| formula | space group | system | theory | remark | E_f [eV] |
|---|---|---|---|---|---|
| BaMoSbO6 | #149 | neutral O_i, 27-atom supercell, elemental reference states | r²SCAN | - | -0.68 |
| CsKZn2As2 | P-3m1 | neutral Cu interstitial, 24-atom cell, from the pure elements | LDA | doubtful: it includes the strain energy of another functional's geometry | 1.38 |
| In3AsSb2 | #8 | neutral As_Sb (next to 5 In and 1 Sb), 24-atom supercell, elemental reference states | PET-OMat-S (machine-learned potential) | - | -0.05 |
| cesium sodium manganese hydride (Cs2NaMnH6) | #164 | neutral V_Cs, 30-atom supercell, elemental reference states | r²SCAN | - | 1.35 |
| Ti-Ru-Ag-Al compound TiRuAgAl | #119 | neutral Ag_Ti, 36-atom supercell, elemental reference states | PET-OMat-S (machine-learned potential) | - | 0.86 |
| Hf4SiN3 | #194 | neutral Si_N (site 1 of 2), 64-atom supercell, elemental reference states | PBEsol | - | 5.71 |
| V11Fe | C2/m | neutral V vacancy (site 4 of 5), 24-atom cell, Fe-rich | r2SCAN+rVV10 | - | 3.34 |
| TaMo2CN2 | #187 | neutral V_N, 24-atom supercell, elemental reference states | PBEsol | - | 3.64 |
| CsGeBrI2 | #1 | neutral Br_i, 30-atom supercell, elemental reference states | LDA | doubtful: it includes the strain energy of another functional's geometry | -0.39 |
| strontium rhodium tin arsenide (SrRh6Sn3As) | #187 | neutral Sr_i, 33-atom supercell, elemental reference states | MACE-MPA-0 (machine-learned potential) | - | 4.10 |
| ordered LaTa0.5Nb0.5O4 | #5 | neutral Ar_i, 24-atom supercell, elemental reference states | r²SCAN | - | 4.52 |
| Mg-Ga-Sn compound Mg14GaSn | #123 | neutral O_i, 32-atom supercell, elemental reference states | SevenNet-l3i5 (machine-learned potential) | - | -4.37 |
| Sr-Mg-Au-Ga compound Sr3Mg2Au4Ga2 | #164 | neutral Ga_Mg, 33-atom supercell, elemental reference states | HSE06 | doubtful: it includes the strain energy of another functional's geometry | 0.21 |
| Ag5BiTe6 | C2/m | neutral Te interstitial, 36-atom cell, from the pure elements | PET-OMat-S (machine-learned potential) | - | 0.91 |
| Ga6P4SbAs | #21 | neutral P_Ga (next to 4 P), 48-atom supercell, elemental reference states | HSE06 | - | 3.22 |
| Ba4SrCa3 | P4/mmm | neutral Sr-on-Ba antisite, 32-atom cell, from the pure elements | PBEsol | - | 0.00 |
| La-Pt-Ir-Sn compound La2Pt3IrSn4 | #21 | neutral V_Sn (site 1 of 3), 30-atom supercell, elemental reference states | vdW-DF-cx | doubtful: it includes the strain energy of another functional's geometry | 2.27 |
| PbBiO2F | P21/m | neutral O vacancy (next to 1 Bi and 3 Pb), 30-atom cell, from the pure elements | r²SCAN | - | 3.84 |
| Sc-Ag-Zn-Al compound Sc4Ag2ZnAl | #166 | neutral Ag_Al, 32-atom supercell, elemental reference states | PBEsol | - | 0.22 |
| tin zinc oxide (Sn2ZnO3) | #31 | neutral V_Zn, 24-atom supercell, elemental reference states | r²SCAN | doubtful: it includes the strain energy of another functional's geometry | 2.47 |
| Nb-Mo compound NbMo15 | #221 | neutral V_Mo (site 3 of 4), supercell of 32 atoms, under molybdenum-rich conditions | PBEsol | - | 3.39 |
| Ba6S5Te | #12 | neutral V_S (site 3 of 3), 36-atom supercell, elemental reference states | r²SCAN | doubtful | 5.02 |
| Ga4Al2P3Sb3 | #6 | neutral V_P (site 1 of 3), 24-atom supercell, elemental reference states | HSE06 | doubtful: it includes the strain energy of another functional's geometry | 3.52 |
| ZrPd2Si2 | Cmc21 | neutral Si vacancy (5-fold site), 30-atom cell, from the pure elements | r²SCAN | - | 2.08 |